compound, symmetry, system, theory, result
InBiSc2Te6, Pm, -, PBE+D3(BJ), formation energy -0.70 eV per atom
Co6Pd, "C2/m, No. 12", -, MACE-MPA-0 (machine-learned potential), arithmetic mean of the Voigt and Reuss shear moduli 97.86 GPa; Young's modulus (Voigt–Reuss–Hill average) 250.5 GPa; VRH Poisson's ratio 0.280; longitudinal wave velocity of the polycrystalline aggregate 5.852 km/s; transverse elastic wave velocity in the polycrystal 3.235 km/s; θ_D from the mean sound velocity 473.1 K
ordered GaTe0.5Se0.5, "R3m, No. 160", "isolated sheet, 2-layer slab", PBE+D3(BJ), avg. NN distance r_NN 2.513 Å; thickness excluding van der Waals radii 12.98 Å; average interlayer distance d 8.079 Å
Pt, -, "(111) film, about 9 Å thick", rSCAN, D(E) averaged from about 0.2 eV below to about 0.2 eV above E_F 1.812 states/eV per atom